formula	system	theory	remark	isotropic ⁴⁵Sc hyperfine coupling a [MHz]	axial ⁴⁵Sc hyperfine coupling b (A∥ = a + 2b) [MHz]
baddeleyite-type HfO2	Sc dopant on a Hf site (Sc_Hf), charge 0, spin 1/2, about C1 symmetry, nucleus: Sc with 7 O at 2.05 to 2.33 Å, part of the defect, 2.19 Å from the atom with the most spin	DD-PBE0 on HSE06 geometries	transition-metal guests' couplings missed their lab check; a lower, rearranged state exists	-11.6	-0.31